DFT results

With LAK on r²SCAN geometries, we obtain for an O atom (bonded to 2 In and 1 Ga; 3.88 Å from the defect) at interstitial H (charge +1; as a hydroxyl; nearest metals Zn at 2.4 Å, In at 2.6 Å, Zn at 2.6 Å, Zn at 2.8 Å and In at 2.9 Å) in a-InGaZnO4 (low density, 5.24 g/cc) (remark: such values missed their lab check; a learned potential made the glass) a quadrupole coupling C_Q of ¹⁷O of 5.29 MHz.